Calculated properties

formula; symmetry; theory; result
Tl5CmS4; C2/m, #12; r²SCAN+rVV10; volume 29 Å³/atom
Ir2TiIn; P4/mmm, #123; r2SCAN meta-GGA; volume 16 Å³/atom
Li3LaNp2S6; C2/m, #12; r2SCAN meta-GGA; magnetization M 0.0 μB per atom
GaTh5Se4; I4/m, #87; r²SCAN+rVV10; "Ga–Th nearest-neighbor distance 2.95 Å; Th–Se nearest-neighbor distance 2.97 Å"
TaSbS4; P2/m; r²SCAN+rVV10; "Ta–S nearest-neighbor distance 2.43 Å; Sb–S nearest-neighbor distance 2.64 Å"
C8H20F6N4O6PRh2; P-1, #2; HSE06 hybrid DFT; magnitude of the largest Rh magnetic moment within atomic spheres 0.29 μ_B
CoPd5Se; P4/mmm, #123; r2SCAN meta-GGA; E_f -0.1 eV per atom
Mn5Fe(PO4)6; P1, #1; r²SCAN+U; "elastic stiffness constant C45 1.1 GPa; elastic stiffness constant C46 14.1 GPa; elastic stiffness constant C56 -7.6 GPa"
Ca2MgH6; P-3m1, #164; r²SCAN shifted to the HSE06 gap; "refractive index for 589 nm light polarised normal to the c axis 2.17; n_c(589 nm) 2.21"
Cs2PrSmSe4; P2/m, #10; r²SCAN+rVV10; "5p orbital population per Cs atom (occupied states) 6.0; occupied Cs 5p band center relative to the valence band maximum -8.10 eV; 5d orbital population per Pr atom (occupied states) 1.8; 5d orbital population per Sm atom (occupied states) 1.8; 4p orbital population per Se atom (occupied states) 4.9; occupied Se 4p band center relative to the valence band maximum -1.31 eV"
Fe4Pd2Pt3; C2/m, #12; r2SCAN meta-GGA; "magnitude of the Fe spin magnetic moment with spin-orbit coupling 3.29 μ_B; magnitude of the Pd spin magnetic moment with spin-orbit coupling 0.30 μ_B; magnitude of the Pt spin magnetic moment with spin-orbit coupling 0.41 μ_B; total spin magnetization with SOC 14.51 μB per formula unit"
CoNi3Si2; Ibam; r2SCAN meta-GGA; "principal component of the electric field gradient at the cobalt site 2.89 ×10²¹ V/m²; asymmetry parameter of the electric field gradient at Co 0.69; absolute value of eQV_zz/h at the cobalt nucleus 29.4 MHz; highest nuclear quadrupole resonance frequency of cobalt 5.98 MHz; principal component of the electric field gradient at the silicon site -2.82 ×10²¹ V/m²; asymmetry parameter of the electric field gradient at Si 0.22"
Ca3Fe2W2O12; R3m, #160; r2SCAN meta-GGA; "antiferromagnetic ordering temperature 84 K; molecular-field ordering temperature 116 K; Weiss constant θ -214 K; energy span of the magnon dispersion 17 meV; highest magnon speed 12 km/s; smallest spin wave velocity 8.1 km/s"
C8H5N4NaO4; P-1; r²SCAN+rVV10; "mean Bader charge on sodium atoms 0.90 e; mean Bader charge on carbon atoms 0.78 e; mean Bader charge on oxygen atoms -1.24 e; mean Bader charge on nitrogen atoms -1.29 e; mean Bader charge on hydrogen atoms 0.60 e"
V3NiRh4; Pmma, #51; r2SCAN meta-GGA; "average atomic basin volume of vanadium from Bader analysis 9.6 Å³; average atomic basin volume of nickel from Bader analysis 11.2 Å³; average atomic basin volume of rhodium from Bader analysis 16.2 Å³"
HfZr2CoRh2Al3; Amm2, #38; r2SCAN meta-GGA; "principal component of the electric field gradient at the rhodium site 15.9 ×10²¹ V/m²; asymmetry parameter of the electric field gradient at Rh 0.05"